First-principles data

r²SCAN+rVV10 run on OH-terminated amorphous SiO₂ (4.1 OH nm⁻²), reaction O-H* + Hf(MeCp)2Me(OMe) → O-Hf(MeCp)2Me* + MeOH (Hf(MeCp)2Me(OMe) = methoxo(methyl)bis(methylcyclopentadienyl)hafnium) at a full inhibitor layer of (dimethylamino)trimethylsilane (bound by SiMe3(NMe2) + H* → SiC3H9* + C2H7N; 2.8 per nm²), less one molecule per cell,, 1.45 nm² of surface per supercell (remark: an unconfirmed saddle; one patch of a glass that a learned potential made; the slab has a lower form) finished: TS H···O distance, shorter reacting contact = 1.12 angstrom, reacting H-O distance at the transition state (longer of two) = 1.28 angstrom, TS Hf···O distance, shorter reacting contact = 2.13 angstrom, reacting Hf-O distance at the transition state (longer of two) = 2.63 angstrom